DFT results

As₄CaLi₂Zr (space group P4mm), (110) biaxial strain, ε = +1.5% | MACE-MPA-0 (machine-learned potential) | energy relative to the unstrained structure 3.164 meV per atom | avg. in-plane stress (+ = tension) 1.694 GPa
Ag₂IrMo₂Pt₃ (space group Pmm2), uniaxially strained by -2% along [001] | PET-OMat-S (machine-learned potential) | energy relative to the unstrained structure 4.785 meV per atom | σ_uniaxial (tensile > 0) -4.390 GPa
Ag₂Se₃Sn (space group Cmc2₁), (001) biaxial strain, ε = -1.5% | DFT-PBEsol | energy relative to the unstrained structure 2.767 meV per atom | avg. in-plane stress (+ = tension) -1.062 GPa
L12 Ni3Fe (space group Pm-3m), +1.5% biaxial strain in the (111) plane | EAM (force field) | energy relative to the unstrained structure 8.696 meV per atom | avg. in-plane stress (+ = tension) 8.196 GPa
HgS₃TeZn₃ (space group R3m), (0001) biaxial strain, ε = -1.6% | DFT-r2SCAN | energy relative to the unstrained structure 4.485 meV per atom | avg. in-plane stress (+ = tension) -1.930 GPa
Co₃Ge₃NiSi (space group R3), (101̄0) biaxial strain, ε = -1.6% | PET-MAD-S 1.6 (machine-learned potential) | energy relative to the unstrained structure 5.316 meV per atom | avg. in-plane stress (+ = tension) -4.783 GPa
monoclinic ZrO2 (space group P21/c), +2.25% shear strain between [100] and [010] | PET-OMat-S (machine-learned potential) | energy relative to the unstrained structure 2.160 meV per atom | shear stress 2.574 GPa
rock salt yttrium(III) nitride, (111) biaxial strain, ε = -1% | DFT-PBEsol | energy relative to the unstrained structure 3.657 meV per atom | avg. in-plane stress (+ = tension) -3.949 GPa
Cd₂Hg₂MgSe₅ (space group I4̄m2), biaxially strained by +1.6% in the (001) plane, cell otherwise fixed | DFT-r2SCAN | energy relative to the unstrained structure 4.414 meV per atom | avg. in-plane stress (+ = tension) 1.611 GPa
strontium zirconium trioxide (space group Cmcm), applied [100]–[001] shear of +1.8% | DFT-PBEsol | energy relative to the unstrained structure 1.145 meV per atom | shear stress 1.497 GPa
Ti6Si2BC (space group C2/m), -1% biaxial strain in the (001) plane | MACE-MPA-0 (machine-learned potential) | energy relative to the unstrained structure 2.314 meV per atom | avg. in-plane stress (+ = tension) -2.726 GPa
pyrite-type plumbic oxide (space group Pa3̄), uniaxial strain ∥ [001]: +4.5%, transverse dimensions constant | DFT-r2SCAN | energy relative to the unstrained structure 16.24 meV per atom | σ_uniaxial (tensile > 0) 8.945 GPa
antiferrodistortive strontium titanium trioxide, (110) biaxial strain, ε = +1.5% | DFT-PBEsol | energy relative to the unstrained structure 6.027 meV per atom | avg. in-plane stress (+ = tension) 5.429 GPa
Al₄CuMn₃ (space group Pmmm), (001) biaxial strain, ε = -2.4% | SevenNet-l3i5 (machine-learned potential) | energy relative to the unstrained structure 13.70 meV per atom | avg. in-plane stress (+ = tension) -7.691 GPa
Al2SSe2 (space group I41md), -3.6% uniaxial strain along [110] | SevenNet-0 (machine-learned potential) | energy relative to the unstrained structure 1.294 meV per atom | σ_uniaxial (tensile > 0) -0.414 GPa
Be₂HgSe₅Zn₂ (space group R3m), uniaxially strained by -0.75% along [112̄0] | PET-OMat-S (machine-learned potential) | energy relative to the unstrained structure 0.276 meV per atom | σ_uniaxial (tensile > 0) -0.531 GPa
As₂FePdSr (space group F222), uniaxially strained by +2.4% along [001] | PET-OMat-S (machine-learned potential) | energy relative to the unstrained structure 0.514 meV per atom | σ_uniaxial (tensile > 0) 0.335 GPa
Ag₃Se₄Te (space group Cmmm), uniaxially strained by +1% along [001] | PET-OMat-S (machine-learned potential) (remark: doubtful: the cells may differ in a second way, such as a distortion that only some of them made, so their differences needn't come from the stated change) | energy relative to the unstrained structure -4.970 meV per atom | σ_uniaxial (tensile > 0) 0.371 GPa
C16H4Cl4N4 (space group P-1), +0.5% biaxial strain in the (010) plane | PET-OMAD-S+D3(BJ) (machine-learned potential) (remark: doubtful: it relaxed to a cell whose proportions differ from the given one's by over 8%) | energy relative to the unstrained structure 0.042 meV per atom | avg. in-plane stress (+ = tension) 0.061 GPa
AlCl₆Y (space group C2), (001) biaxial strain, ε = -1% | PET-OMat-S+D3(BJ) (machine-learned potential) | energy relative to the unstrained structure 1.017 meV per atom | avg. in-plane stress (+ = tension) -0.640 GPa
LaO₆PtSb (space group P312), biaxially strained by -2.4% in the (101̄0) plane, cell otherwise fixed | DFT-r2SCAN | energy relative to the unstrained structure 17.84 meV per atom | avg. in-plane stress (+ = tension) -8.458 GPa
niobium tetratelluride (space group P4/mcc), (100) biaxial strain, ε = +0.75% | DFT-r2SCAN | energy relative to the unstrained structure 0.759 meV per atom | avg. in-plane stress (+ = tension) 0.632 GPa
Te3As4 (space group R-3m), -1.2% biaxial strain in the (0001) plane | r²SCAN+D3(BJ) | energy relative to the unstrained structure 2.300 meV per atom | avg. in-plane stress (+ = tension) -1.160 GPa
Y2In4O9 (space group Cm), +1% biaxial strain in the (001) plane | PET-MAD-S 1.6 (machine-learned potential) | energy relative to the unstrained structure 2.257 meV per atom | avg. in-plane stress (+ = tension) 2.788 GPa